DFT results

- thortveitite-type Mn2P2O7 (C2/m): WC (remark: not the ground state) magnetic moment per atom 0.91 μB/atom
- Ag-Au-In compound AgAu4In5 (Pm, No. 6): PET-MAD-S 1.6 (machine-learned potential) ΔHf -0.17 eV atom⁻¹